At the optB88-vdW level, bcc tantalum (+3% biaxial strain in the (001) plane) (remark: doubtful) shows an E_strain of 19.16 meV/atom.

At the PET-OMat-S (machine-learned potential) level, rhombohedral zinc silicon nitride (space group R-3m, rhombohedral) (+2% biaxial strain in the (11-20) plane, other dimensions held) shows an E_strain of 10.83 meV/atom and a mean in-plane normal stress in the tension-positive convention of 9.473 GPa.

At the WC level, tetragonal titanium orthosilicate (space group I-4m2, tetragonal) (+2.4% uniaxial strain along [110]) shows an E_strain of 4.132 meV/atom and a uniaxial tensile stress (negative in compression) of 5.519 GPa.

At the AM05 level, tetragonal CsBr2F (space group P4/mmm, tetragonal) (+3% biaxial strain in the (001) plane) shows an E_strain of 4.880 meV/atom and a mean in-plane normal stress in the tension-positive convention of 0.707 GPa.

At the EDIP (force field) level, 3C-silicon carbide (space group F-43m, cubic) (+1.5% biaxial strain in the (110) plane) shows an E_strain of 7.096 meV/atom and a mean in-plane normal stress in the tension-positive convention of 7.194 GPa.

At the PBE+U level, rhombohedral zinc germanium nitride (space group R-3m, rhombohedral) (+0.5% biaxial strain in the (0001) plane) shows an E_strain of 0.718 meV/atom and a mean in-plane normal stress in the tension-positive convention of 2.521 GPa.

At the r2SCAN level, GeSi3 (space group Fmm2) (-1% uniaxial strain along [100]) shows an E_strain of 1.234 meV/atom and a uniaxial tensile stress (negative in compression) of -1.771 GPa.

According to PBEsol, zinc blende aluminum phosphide (+2% uniaxial strain along [111]) has an E_strain of 3.629 meV/atom and a uniaxial tensile stress (negative in compression) of 2.884 GPa.

According to LDA, rhombohedral Al4C3 (space group R-3m) (+1.5% uniaxial strain along [0001]) has an E_strain of 2.803 meV/atom and a uniaxial tensile stress (negative in compression) of 5.367 GPa.

According to Stillinger-Weber (force field), tetragonal ordered CdS0.5Se0.5 (space group P-4m2, tetragonal) (+2% uniaxial strain along [001], other dimensions held) has an E_strain of 3.102 meV/atom and a uniaxial tensile stress (negative in compression) of 1.877 GPa.

According to PBEsol+D3(BJ), cubic boron phosphide (-1% uniaxial strain along [110]) has an E_strain of 1.477 meV/atom and a uniaxial tensile stress (negative in compression) of -4.041 GPa.

According to PBE+D3, face-centered tetragonal indium (+2.4% uniaxial strain along [100]) (remark: doubtful: the k-mesh, or the interpolation on it, may be too coarse) has an E_strain of 0.057 meV/atom and a uniaxial tensile stress (negative in compression) of 0.290 GPa.

At the GFN1-xTB (tight binding) level, cubic niobium (space group Im-3m, cubic) (+1.5% biaxial strain in the (001) plane) shows an E_strain of 3.799 meV/atom and a mean in-plane normal stress in the tension-positive convention of 1.894 GPa.

At the SevenNet-0 (machine-learned potential) level, CsCl-type PdCu (-2.4% biaxial strain in the (001) plane) shows an E_strain of -1.257 meV/atom and a mean in-plane normal stress in the tension-positive convention of 0.603 GPa.

According to GFN1-xTB (tight binding), rock-salt TiC (space group Fm-3m) (-1.5% uniaxial strain along [111], other dimensions held) has an E_strain of 3.101 meV/atom and a uniaxial tensile stress (negative in compression) of -7.073 GPa.

According to PBEsol, zinc blende cadmium selenide (+2.4% biaxial strain in the (001) plane, other dimensions held) has an E_strain of 9.567 meV/atom and a mean in-plane normal stress in the tension-positive convention of 2.384 GPa.

At the CHGNet 0.3.0 (machine-learned potential) level, rock-salt SrS (space group Fm-3m) (+1.5% shear strain between [001] and [110]) shows an E_strain of 0.221 meV/atom and a τ_shear of 0.169 GPa.

At the SevenNet-0 (machine-learned potential) level, tetragonal ordered In0.5Ga0.5N (space group P-4m2, tetragonal) (+2.4% uniaxial strain along [001], other dimensions held) shows an E_strain of 5.053 meV/atom and a uniaxial tensile stress (negative in compression) of 4.824 GPa.

At the PET-OMAD-S+D3(BJ) (machine-learned potential) level, cristobalite-type BPO4 (space group I-4) (+3% biaxial strain in the (100) plane) shows an E_strain of 11.27 meV/atom and a mean in-plane normal stress in the tension-positive convention of 5.551 GPa.

At the PET-MAD-S 1.6 (machine-learned potential) level, zincite (zinc oxide) (-2.25% biaxial strain in the (0001) plane, other dimensions held) shows an E_strain of 12.96 meV/atom and a mean in-plane normal stress in the tension-positive convention of -8.135 GPa.

According to PBEsol, tetragonal ordered Sc0.5In0.5N (space group P-4m2, tetragonal) (+1.2% uniaxial strain along [001]) has an E_strain of 0.440 meV/atom and a uniaxial tensile stress (negative in compression) of 0.879 GPa.

According to BLYP, hexagonal lithium iodide (+3% shear strain between [11-20] and [0001]) has an E_strain of 0.518 meV/atom and a τ_shear of 0.161 GPa.

According to CHGNet 0.3.0 (machine-learned potential), strontium carbide-I (+1% uniaxial strain along [110]) has an E_strain of 0.275 meV/atom and a uniaxial tensile stress (negative in compression) of 0.361 GPa.

At the PET-OMat-S+D3(BJ) (machine-learned potential) level, hexagonal ordered Si0.5Sn0.5 (space group P-6m2, hexagonal) (-2.4% biaxial strain in the (0001) plane) shows an E_strain of 14.33 meV/atom and a mean in-plane normal stress in the tension-positive convention of -3.656 GPa.